RPBE run on LiIr3 (Imm2) (remark: −0.29 eV on another face) finished: nitrogen adsorption energy minus oxygen adsorption energy calculated with the RPBE functional = -0.551 eV